- ZrNbMoIr in F-43m, Sn substituting for Nb, 25% Sn: optB88-vdW density of states within about 0.4 eV of the Fermi level 0.434 states/eV per atom
- monoclinic SnRbKI6 in Pc: MACE-MPA-0 (machine-learned potential) volume 46 Å³/atom
- tetragonal ordered Ta1.5Nb1.5In in I4mm: PBEsol longitudinal speed of sound in a polycrystal 4.660 km/s, transverse speed of sound in a polycrystal 2.452 km/s, elastic Debye temperature 309.5 K
- HfRu2Ge in Fm-3m, (110) surface, 4.4 Å film: PBEsol work function 4.2 eV